Calculated properties

Task: estimate the r²SCAN on r²SCAN+rVV10 geometries result for a surface Si atom (bonded to 2 H and 2 Si; 0.1 Å above the adsorbate-free surface's top heavy atom) beside reacted F2 (split into 2 × F (on Si)) on hydrogen-passivated Si(100)-2×1 surface with a single H on every dimer atom (adsorption density 0.85 nm⁻²) (remark: other products may be lower).
Answer: Bader atomic charge q(Si) in the electronic ground state 1.30 e and net Bader charge of the core-ionized silicon atom, core-hole charge included 0.03 e

Q: What does r²SCAN on r²SCAN+rVV10 geometries give for a Si atom (in Cl3Si; bonded to 3 Cl, and to O of the surface) of the adsorbed product of the step O-SiMe3* + SiCl4 → O-SiCl3* + SiMe3Cl (earlier: SiMe3(NMe2) binds at O-H and loses NMe2 as HNMe2) on α-cristobalite SiO2(101) with 4.9 single silanols per nm² (coverage 0.61 per nm²) (remark: the product may have lower forms)?
A: The Bader atomic charge q(Si) in the electronic ground state is 3.01 e, the net Bader charge of the core-ionized silicon atom, core-hole charge included is 2.68 e and the number of electrons gained by the adsorbate on core-hole formation from Bader analysis, which overestimates the charge transfer is 0.22.